Calculated properties

With r2SCAN + SOC, we obtain for C₁₉H₁₁Cl₂MnN₃ in P1̄ an orbital magnetic moment of manganese with spins along [1 0.24 0.97] of 0.003 μ_B and an orbital magnetic moment of manganese with spins along [0.04 1 0.09] of 0.003 μ_B.
Calculations on the Mössbauer signal from 197Au nuclei in Al₂Au₂Cu₃ in C2/m with DFT (r2SCAN) yield an Au quadrupole splitting of 1.32 mm/s, an electric field gradient (EFG) Vzz at gold nuclei of 11.4 ×10²¹ V/m² and an Au quadrupolar asymmetry parameter ηQ of 0.73.
Calculations on Pt₂SrTi₂ in I4/mmm with DFT (r2SCAN) yield an electric field gradient (EFG) Vzz at platinum nuclei of -23.0 ×10²¹ V/m² and a Pt quadrupolar asymmetry parameter ηQ of 0.00.
Calculations on the Mössbauer signal from 197Au nuclei in Au₄Ge₂Si₂Y₃ in Immm with DFT (r2SCAN) yield an Au quadrupole splitting of -1.07 mm/s, an electric field gradient (EFG) Vzz at gold nuclei of -9.74 ×10²¹ V/m² and an Au quadrupolar asymmetry parameter ηQ of 0.48.